Computed values

1. Au2Ag (space group I4/mmm), (001) surface, 6.1 Å film: HSE06 computed energy band gap 0.00 eV
2. Pd1 Rh5 (space group P4/mmm, no. 123), (110) facet, d_slab = 5.7 Å: r2SCAN surface energy per unit area 2.41 J/m2
3. ZrI2Cl (space group Amm2): HSE06+D3 computed energy band gap 1.06 eV
4. At2 Pb1 (space group C2/m, no. 12): r²SCAN+rVV10 unit-cell parameter a 7.975 angstrom, unit-cell edge length b 4.609 angstrom, length of lattice vector c 7.778 angstrom
5. Fe2 La1 Si1 (space group R-3m, no. 166), (11-20) facet, d_slab = 4.0 Å: HSE06 total magnetic moment per atom 1.27 Bohr magnetons per atom
6. Mo1 O6 V2 (space group P4₂/mnm, no. 136), (100) facet, d_slab = 9.3 Å: PBEsol computed energy band gap 0.00 eV
7. Ba3Cu2Si4 (space group C2/m), (110) surface, 7.7 Å film: WC DOS near E_F (about ±0.2 eV) 0.629 states/eV per atom
8. Ge5 Si2 (space group Imm2, no. 44), neutral vacancy on the germanium sublattice (VGe) (site 6 of 6), 28-atom host supercell, Ge-rich regime: MS2 (remark: doubtful: it includes the strain energy of another functional's geometry) ΔE_f 2.88 eV